## CaMg3 [P63/mmc, No. 194]
revTPSS results
mean density of states in a window of roughly ±0.2 eV centred on E_F: 0.550 states/eV per atom

## InGa2BSb3P [Cm, No. 8], -1% isotropic strain within the (010) plane
DFT-PBEsol results
remark: without LO-TO splitting
highest phonon wavenumber at q = 0 (without LO–TO splitting): 592 cm^-1

## PtAg4Sn [C2/m]
DFT-PBEsol results
volume per atom: 17 Å³ per atom

## WNi2 [Immm, No. 71]
DFT-PBEsol results
bulk resistivity at room temperature: 15 micro-ohm cm

## ZrInSi2 [P4/mmm, No. 123], lattice fixed to that of ZrInAl2
DFT-PBEsol results
mean density of states in a window of roughly ±0.2 eV centred on E_F: 0.528 states/eV per atom
unscreened plasma energy averaged over polarisation directions: 7.187 eV
ħω_p,ab: 7.299 eV
intraband plasma energy for polarisation parallel to the c axis: 6.957 eV
orientationally averaged ρλ figure of merit: 8.361 10⁻¹⁶ Ω m²
in-plane ρλ product: 8.110 10⁻¹⁶ Ω m²

## Hf2SnS2Se4 [P3m1], +3% biaxial strain in the (0001) plane
optB86b-vdW results
strain energy: 17.89 meV/atom
half-trace of the in-plane stress tensor (compression negative): 3.800 GPa

## Hf2PtPd [Amm2, No. 38]
hybrid DFT (HSE06) results
lowest zone-center optical phonon frequency (negative if imaginary): 89.90 cm^-1

## TaTiSi2P2 [P4mm, No. 99]
PET-OMAD-S (machine-learned potential) results
volume per atom: 15 Å³ per atom

## Ba3Lu2S6 [I4/mmm, No. 139]
DFT-PBEsol results
m_h* (harmonic average over directions): 0.661 m_0
polycrystalline shear modulus in the Voigt-Reuss-Hill approximation: 21.21 GPa
VRH Young's modulus: 55.88 GPa
stiffness matrix element C11: 87.53 GPa
stiffness matrix element C12: 45.94 GPa

## K2BeO2 [I4/mmm, No. 139]
BEEF-vdW results
remark: without LO-TO splitting
highest phonon wavenumber at q = 0 (without LO–TO splitting): 1398 cm^-1

## Sr2CdSi [Amm2, No. 38]
hybrid DFT (HSE06) results
mean density of states in a window of roughly ±0.2 eV centred on E_F: 0.457 states/eV per atom
average v_F: 3.233 10⁵ m/s
polycrystalline shear modulus in the Voigt-Reuss-Hill approximation: 21.19 GPa
VRH Young's modulus: 52.19 GPa
Poisson's ratio (Voigt–Reuss–Hill average): 0.232
longitudinal wave velocity of the polycrystalline aggregate: 3.862 km s⁻¹

## RbTaAs2 [I-42d, No. 122]
DFT (r2SCAN) results
volume per atom: 36 Å³ per atom

## cobalt distannide [Fm-3m, No. 225], +0.5% isotropic strain within the (001) plane
MACE-MPA-0 (machine-learned potential) results
lowest zone-center optical phonon frequency (negative if imaginary): 143.7 cm^-1

## Si2CN4 [Aea2, No. 41]
r2SCAN+D4 results
volume per atom: 13 Å³ per atom

## HgGa4Sb4Te [R3m], +1% uniaxial strain along [11-20]
PET-OMat-S (machine-learned potential) results
volume per atom: 31 Å³ per atom

## GeC [Imm2]
hybrid DFT (HSE06) results
volume per atom: 12 Å³ per atom

## HfSn3O8 [P2, No. 3]
DFT-PBEsol results
frequency of the highest optical mode at Γ in the computed cell: 728.1 cm^-1
mixing energy relative to SnO2 and HfO2 in the Pbcn structure: 9.377 meV/atom

## Fr2AsOCl4F [I4mm], -2.4% uniaxial strain along [001], other dimensions held
DFT-PBEsol results
strain energy: 1.409 meV/atom
σ (uniaxial, tension positive): -0.679 GPa

## K3ClBr2 [P-3m1, No. 164]
DFT (r2SCAN) results
calculated direct gap E_g,dir: 5.146 eV

## Cu2ZrSTe2 [C2/m, No. 12]
DFT-PBEsol results
lowest zone-center optical phonon frequency (negative if imaginary): 39.25 cm^-1

## TaNi2Cu [P4/mmm, No. 123]
DFT (r2SCAN) results
mean density of states in a window of roughly ±0.2 eV centred on E_F: 0.964 states/eV per atom
average v_F: 2.512 10⁵ m/s
unscreened plasma energy averaged over polarisation directions: 4.418 eV
ħω_p,ab: 4.470 eV
intraband plasma energy for polarisation parallel to the c axis: 4.311 eV
orientationally averaged ρλ figure of merit: 9.038 10⁻¹⁶ Ω m²

## Sc2Te [I4/mmm, No. 139], (001)-plane biaxial strain: +3%, cell clamped out of plane
DFT (r2SCAN) results
average nearest-neighbour interatomic distance: 2.978 angstrom
minimum distance from Sc to its nearest neighbors: 2.970 angstrom
largest Sc–ligand distance in the first coordination shell: 3.067 angstrom

## FePt2Sb [I4/mmm, No. 139]
DFT-PBEsol results
lowest zone-center optical phonon frequency (negative if imaginary): 44.25 cm^-1

## Ba2ScAsS3O3 [Fmm2, No. 42]
SevenNet-0 (machine-learned potential) results
formation energy per atom: -1.8 eV atom⁻¹